Simulation summary

PBEsol predicts that Sr$_{4}$AuCu$_{3}$ in Pmm2 (lattice parameters set to Ca$_{4}$AuCu$_{3}$ values) has a density of electronic states g(E) within roughly 0.2 eV on either side of the Fermi level of 0.546 states/eV per atom.

LDA gives perovskite SrVO$_{3}$ (remark: doubtful: the k-mesh, or the interpolation on it, may be too coarse) a magnetic moment per atom of 0.06 μB per atom.

PBEsol gives palmierite-type Ba$_{3}$Nb$_{2}$O$_{8}$ in R-3m a harmonic average of the effective mass of holes over crystal directions of 1.515 m₀.

PBEsol+DMFT gives FeCoPd$_{2}$ in P3m1 a maximum long-time d-shell magnetic moment in the paramagnetic phase of 2.487 μB and a largest instantaneous d-shell moment m$_{inst}$ of 2.759 μB.